crystal & space group & system & functional & result \\
\hline
HoNi4In6 & I-42m & (100) surface, no spin & r2SCAN meta-GGA & work function Φ 4.1 eV \\
Ba4Rh & Cmce & - & r2SCAN meta-GGA & bulk modulus B 11 GPa \\
GaEr2S & Cmcm & (010) slab & r2SCAN meta-GGA & r2SCAN-calculated energy of nondissociative adsorption of CH4 -0.16 eV \\
CrOF & Pmn21 & (010) slab & r²SCAN+U+rVV10 & E_surf 1.0 J/m2 \\